Simulation summary

SnSi2Ge in Cm, monoclinic by HISS => calculated bandgap energy 0.69 eV